| compound | symmetry | case | functional | remark | result |
|---|---|---|---|---|---|
| SrCuZnGe2 | P4/nmm, no. 129 | - | DFT-HSE06 | doubtful | DOS within ~0.2 eV of EF 0.252 states/eV per atom |
| (100)-oriented Co4PtNi8 surface | C2/m, no. 12 | t_film = 7.8 Å | DFT-HSE06 | - | DOS within ~0.2 eV of EF 0.201 states/eV per atom; spin polarisation in the vicinity of the Fermi level 10.98 %; maximum local spin moment 2.282 μB |
| (0001)-oriented Pd3Te2 surface | R32, no. 155 | t_film = 5.3 Å | SG4 | - | DOS within ~0.2 eV of EF 0.802 states/eV per atom |
| (100)-oriented V5Al3 surface | I4/mmm, no. 139 | t_film = 3.7 Å | DFT-PBEsol | - | DOS within ~0.2 eV of EF 1.206 states/eV per atom |
| (100)-oriented Pt2CuAl surface | I4/mmm, no. 139 | t_film = 4.0 Å | DFT-HSE06 | - | DOS within ~0.2 eV of EF 0.223 states/eV per atom |
| ZrV2Ru3 | P4/mmm | (110) surface, 6.3 Å film | DFT (LDA) | - | DOS within ~0.2 eV of EF 1.115 states/eV per atom |
| Sc3PdGa2 | P4/mmm, no. 123 | - | DFT-HSE06 | - | DOS within ~0.2 eV of EF 0.313 states/eV per atom |
| (11-20)-oriented HfTiN surface | P3m1, no. 156 | t_film = 6.2 Å | DFT-r2SCAN | - | DOS within ~0.2 eV of EF 0.704 states/eV per atom |
| (100)-oriented V4Al3 surface | I4/mmm, no. 139 | t_film = 4.7 Å | DFT (LDA) | - | DOS within ~0.2 eV of EF 0.779 states/eV per atom |
| (100)-oriented Zr2Zn3 surface | Fdd2, no. 43 | t_film = 9.3 Å | r2SCAN+rVV10 | - | DOS within ~0.2 eV of EF 1.151 states/eV per atom |
| (001)-oriented Zr2NiGe2 surface | C2/m, no. 12 | t_film = 8.5 Å | r2SCAN+rVV10 | - | DOS within ~0.2 eV of EF 0.932 states/eV per atom |
| Ba3Pd2Cu2 | C2/m | (010) surface, 4.4 Å film | DFT-HSE06 | - | DOS within ~0.2 eV of EF 0.457 states/eV per atom |